Cs1 Cu1 Se1 [Cmcm, orthorhombic] by HSE06 -> mass density 3.483 g/cc, average nearest-neighbor distance 2.714 Å, lattice parameter a 7.202 Å, c 5.822 Å, average nearest-neighbor distance at the 2-coordinate Se site 2.276 Å